Computed values

At the r²SCAN+rVV10 level, BiCo2Ho5 (space group I4/mcm) shows an area fraction of {001} facets in the Wulff shape of 21.3 %.
At the r2SCAN meta-GGA level, HfScN2 (space group C2/m) shows a bulk modulus of 248 GPa.